Simulation summary

Within DD-r2SCAN, N at an interstitial site (N(i)) in monoclinic O2Zr [#14] (net spin 0 μB at charge -1 and 1 μB at charge -2) (remark: a lower electronic state was found; one charge is never the lowest (negative U); one vibration describes it poorly; the carrier changes its orbital on the way; the host also self-traps holes; such barriers missed their lab check, and real ones can be far lower) is found to have a classical hole trapping barrier from configuration-coordinate potential energy curves, defect charge -2 before capture of 0.99 eV. A C dopant on an O site complexed with a vacancy on the O sublattice (C(O)–V(O)) in monoclinic HfO2 (on the O site with 4 Hf neighbours at a mean 2.20 Å and the O site with 3 Hf neighbours at a mean 2.08 Å, net spin 1 μB at charge -1 and 0 μB at charge -2, in a metastable form at charge -2) was studied in HSE (remark: such barriers missed their lab check, and real ones can be far lower), where its classical thermal barrier for electron capture from the 1D configuration-coordinate model, starting charge state -1 equals 0.01 eV and its nonradiative electron capture barrier in the Marcus approximation, charge state -1 before capture equals 0.01 eV. Within DD-r2SCAN, a Sn dopant on a Ga site complexed with a vacancy on the In sublattice (Sn(Ga)–V(In)) in GaInO4Zn [#10] (with its cations ordered, on the In site with 6 O neighbours at a mean 2.19 Å, net spin 1 μB at charge -1 and 0 μB at charge -2) (remark: the same atoms are lower as another defect; such barriers missed their lab check, and real ones can be far lower) is found to have a classical thermal barrier for electron capture from the 1D configuration-coordinate model, starting charge state -1 of 0.15 eV, a nonradiative electron capture barrier in the Marcus approximation, charge state -1 before capture of 0.18 eV and a Marcus barrier for hole capture in charge state -2 of 0.09 eV. Substitutional Sb complexed with interstitial Si (Sb(Si)–Si(i)) in c-Si (net spin 1 μB at charge +2 and 0 μB at charge +1) was studied in HSE (remark: it has rearranged away from the named sites; the pair isn't bound at some charges; from an extrapolated curve; such barriers missed their lab check, and real ones can be far lower), where its classical hole trapping barrier from configuration-coordinate potential energy curves, defect charge +1 before capture equals 0.01 eV. Sc on Ti's site in anatase TiO2 [I41/amd] (net spin 0 μB at charge +1 and 1 μB at charge 0) was studied in HISS (remark: the same atoms are lower as another defect; the spin is unsure; may be a broken-symmetry spin state; the carrier's state changes on the way, so the curve is extrapolated; the carrier changes its orbital on the way; from an extrapolated curve; such barriers missed their lab check, and real ones can be far lower), where its classical thermal barrier for electron capture from the 1D configuration-coordinate model, starting charge state +1 equals 0.43 eV. Within DD-r2SCAN, a Cd dopant on a Mg site (Cd(Mg)) in MgO [#225] (net spin 1 μB at charge +1 and 0 μB at charge 0) (remark: from an extrapolated curve; such barriers missed their lab check, and real ones can be far lower) is found to have a classical hole trapping barrier from configuration-coordinate potential energy curves, defect charge 0 before capture of 0.01 eV. Interstitial F next to interstitial H in wurtzite GaN [P63mc] (net spin 1 μB at charge +1 and 0 μB at charge 0, in a metastable form at charge 0) was studied in r²SCAN (remark: the same atoms are lower as another defect; one charge would lose its carrier to a band; such barriers missed their lab check, and real ones can be far lower), where its classical thermal barrier for electron capture from the 1D configuration-coordinate model, starting charge state +1 equals 0.17 eV. N on O's site next to interstitial H in alpha-quartz SiO2 [P3221] (net spin 1 μB at charge +1 and 0 μB at charge 0) was studied in r²SCAN (remark: from an extrapolated curve; such barriers missed their lab check, and real ones can be far lower), where its classical hole trapping barrier from configuration-coordinate potential energy curves, defect charge 0 before capture equals 0.08 eV and its Marcus barrier for hole capture in charge state 0 equals 0.10 eV. Within r²SCAN, a C dopant on an O site (C(O)) in bixbyite In2O3 [#206] (net spin 1 μB at charge +5 and 0 μB at charge +4, in a metastable form at charge +4) (remark: it has rearranged away from the named sites; one charge is never the lowest (negative U); the same atoms are lower as another defect; an unsure charge correction; the host also self-traps holes; such barriers missed their lab check, and real ones can be far lower) is found to have a classical hole trapping barrier from configuration-coordinate potential energy curves, defect charge +4 before capture of 0.00 eV.